Simulation summary

optB88-vdW//r²SCAN+rVV10 gives the reaction [C2H6N]* + Mo(PhEt)2 → [C2H6N]Mo(PhEt)* + PhEt (Mo(PhEt)2 = bis(ethylbenzene)molybdenum) at a full inhibitor layer of bis(dimethylamino)dimethylsilane (bound by SiMe2(NMe2)2 → SiC4H12N* + C2H6N*; 1.1 per nm²) on bare (100) face of TiN (1.78 nm² cell) (remark: not checked against measurements; a structure isn't fully relaxed) a reaction energy from the separated reactants to the separated products of -0.59 eV. rev-vdW-DF2 gives the reaction Si(CH3)(N(C(CH3)(NCH(CH3)2))(CH(CH3)2))* → SiN(C(CH3)(NCH(CH3)2))(CH(CH3)2)* + CH3* on Cu(111) a C–Si distance in the transition state, breaking bond of 2.58 Å, an imaginary frequency of the transition state (magnitude, rigid slab) of 140 cm-1, a q_ads(TS), net Bader charge of 0.16 e and an E_ZPE(TS) − E_ZPE(IS) of -0.02 eV. r²SCAN+rVV10 gives Ruddlesden-Popper Sr2TiO4 in which La occupies 2 of the Sr sites and Sc occupies 2 of the Ti sites in each 4-formula-unit cell (lowest arrangement found, stress-free, space group Pc, the ideal Ruddlesden-Popper cell's axes a ≤ b) (remark: not checked against measurements) a lattice constant a of 3.964 Å, a cell parameter along the b axis of 3.964 Å, a cell parameter along the c axis of 12.525 Å, a volume per f.u. of 98.38 Å^3, an average cation–anion–cation bond angle between linked octahedra of 172.0 deg and a largest departure of a unit-cell angle from 90° of 0.4 deg. CCSD(T)//ωB97M-V gives the gas-phase reaction AsH2Br → AsH + HBr (remark: not checked against measurements; the products need a change of spin) a Δ‡H at 298 K (one step) of 237.2 kJ mol⁻¹. r2SCAN meta-GGA predicts that an ordered alloy with Sn substituting for 1 of 16 Si atoms in silicon (Si) (space group Fd-3m, cubic) (neutral Si15Sn cell of symmetry F-43m, in shear on (111) along [11-2], other stresses relaxed) has a change in volume when sheared to 40.2% strain of -6.2 % and a change in volume when sheared to 42% strain of -6.9 %. r²SCAN+rVV10 on rescaled PBEsol geometries predicts that decohesion at a (0001) layer of interstitial hydrogen atoms in hexagonal cobalt (Co) (space group P63/mmc, hexagonal) (9.56 H per nm² or 1 per 2 primitive cells of the plane, neutral cell, cut between atomic planes 1.98 Å apart) has a segregation energy per H atom from the bulk to the relaxed fracture surface (negative for an embrittler) of -0.64 eV and a relative change in relaxed work of separation with respect to the pure crystal of -19.2 %. r²SCAN on HSE06 geometries gives a native oxygen interstitial in monoclinic gallium oxide (charge +1, spin 1/2, about C1 symmetry, nucleus: Ga with 6 O at 1.92 to 2.06 Å, 2.94 Å from the atom with the most spin) a nuclear quadrupole coupling constant (NQCC) of gallium-69 of -10.9 MHz and an atomic spin population (Voronoi partitioning) of -0.003 electrons. r²SCAN+rVV10 gives the reaction Ru(tmm)(CO)3 → Ru(tmm)(CO)2* + CO (Ru(tmm)(CO)3 = tricarbonyl(trimethylenemethane)ruthenium) at a full inhibitor layer of HCOOH (bound by HCOOH + OH* → CHO2* + H2O; 1.4 per nm²), less one molecule per cell, on SiOCH model surface of methylated a-SiO2 (2.8 Si-CH3/nm², 1.4 OH/nm²) (1.45 nm² cell) (remark: an unconfirmed saddle; one patch of a glass that a learned potential made; the slab may have a lower form) a q_B(reacting O, TS) from Bader charge analysis of -1.67 e, a q_B(reacting Ru, TS) from Bader charge analysis of 0.87 e and a q_B(reacting C, TS) from Bader charge analysis of 1.14 e. DFT-LDA predicts that the perovskite compound SrSnO3 ((001) film at +1% biaxial strain, space group Pnma, pseudocubic axes a ≤ b) (remark: the same calculation in PBEsol on the r2SCAN+rVV10 structure missed its lab check) has an electronic contribution to the permittivity along a of 4.44, a high-frequency relative permittivity ε_∞ in the b direction of 4.44 and a high-frequency relative permittivity parallel to the c axis of 4.38. RPBE gives cubic TiFe (space group Pm-3m, cubic) a lattice constant a of 2.978 Å. When it is measured, a = 2.978 Å (bcc, 298 K). RPBE//rev-vdW-DF2 predicts that the reaction Al(Me-amd)(CH3)2* → Al(CH3)2* + Me-amd* on Al/Ir-terminated IrAl(110) (Me-amd: N,N'-dimethylacetamidinate) has an energy barrier for the surface reaction from the adsorbed initial state of 0.19 eV and a TS energy vs. gas-phase reactant of 0.03 eV. harmonic transition-state theory on RPBE//rev-vdW-DF2 gives IrCl(CO)2* -> Ir(CO)2* + Cl* on IrSi(011) with Si termination, in the b < a < c setting a base-10 logarithm of the forward reaction rate constant in s⁻¹ at 200 °C of 4.9, a base-10 logarithm of the forward reaction rate constant in s⁻¹ at 300 °C of 6.3, a base-10 logarithm of the forward reaction rate constant in s⁻¹ at 400 °C of 7.3 and a log10 k_b (s⁻¹ per site, unit coverages) at 300 °C of 0.7. HSE06 on r²SCAN+rVV10 geometries predicts that layered hexagonal (held flat) GaN with Ca on 8.33% of the cation sites and Hf on 8.33% of the cation sites (stress-free, one quasi-random Ga40Ca4Hf4N48 cell) (remark: not checked against measurements) has an energy relative to the wurtzite-type (B4) structure of 347.0 meV per formula unit. scalar-relativistic r²SCAN predicts that a neutral Zr atom interacting with a neutral Pd atom in vacuum (lowest electronic state found, positive if the Pd end is positive) has a dipole moment at R = 1.3 Å of -1.08 D, a dipole moment at R = 1.4 Å of -1.36 D, a dipole moment at R = 1.5 Å of -1.53 D, a dipole moment at R = 1.6 Å of -1.66 D, a dipole moment at R = 1.8 Å of -1.97 D and a dipole moment at R = 2 Å of -2.38 D. r²SCAN + transition-state theory with r²SCAN vibrations gives an adsorbed Al atom on the mixed Al–Sc termination of L1_2-ordered Al3Sc(211) (ideal cut, lowest-energy termination) (remark: this method missed its lab check on pure metals' adatoms; uses lower magnetic states in which it wasn't relaxed) a log10 D_defect (cm²/s) at 300 °C, ∥ [01-1] of -7.5, a log₁₀ δD (surface mass transport, cm³/s, 100 °C, along [01-1], stoichiometric) of -22.1, a log₁₀ δD (surface mass transport, cm³/s, 300 °C, along [01-1], stoichiometric) of -17.5 and a log₁₀ δD (surface mass transport, cm³/s, 400 °C, along [01-1], stoichiometric) of -16.2. CCSD(T)//ωB97X-D3(BJ) predicts that the gas-phase dissociative electron attachment e⁻ + ZnMe(OSiH3) → Zn(OSiH3)⁻ + CH3 (remark: not checked against measurements) has a 0 K thermochemical threshold energy of 1.25 eV.